Computed values

Task: estimate the transition-state theory on r²SCAN+rVV10 result for the reaction Ni(CO)4 → Ni(CO)3* + CO* (dissociative adsorption) on clean tantalum (110) surface (surface supercell of 1.23 nm²) (remark: this method missed its lab check on barriers).
Answer: log10 of the rate coefficient in s⁻¹ for crossing the barrier out of the adsorbed state at 100 °C 4.7, log10 of the rate coefficient in s⁻¹ for crossing the barrier out of the adsorbed state at 200 °C 6.4, log10 of the rate coefficient in s⁻¹ for crossing the barrier out of the adsorbed state at 300 °C 7.6 and log10 of the rate coefficient in s⁻¹ for crossing the barrier out of the adsorbed state at 400 °C 8.4